{"compound": "monoclinic gallia", "system": "potassium substitutional on gallium, on the Ga site with 4 O neighbours at a mean 1.84 Å, net spin 4 μB at charge +2 and 3 μB at charge +1, in a metastable form at charge +1", "method": "HSE06", "remark": "the same atoms are lower as another defect; the spin is unsure; from an extrapolated curve; such barriers missed their lab check, and real ones can be far lower", "classical electron-capture energy barrier from the crossing of the configuration-coordinate curves, initial charge +2 [eV]": 1.41, "Marcus barrier for electron capture in charge state +2 [eV]": 1.63}
{"compound": "monoclinic HfO2", "space_group": "P21/c", "system": "C on O's site next to a vacancy of O, on the O site with 4 Hf neighbours at a mean 2.20 Å and the O site with 3 Hf neighbours at a mean 2.08 Å, net spin 1 μB at charge +3 and 0 μB at charge +2, in a metastable form at charge +3", "method": "HSE06", "remark": "it has rearranged away from the named sites; one charge is never the lowest (negative U); the host also self-traps holes; such barriers missed their lab check, and real ones can be far lower", "classical thermal barrier for hole capture from the 1D configuration-coordinate model, starting charge state +2 [eV]": 0.26, "hole capture barrier from Marcus theory (initial charge state +2) [eV]": 0.23}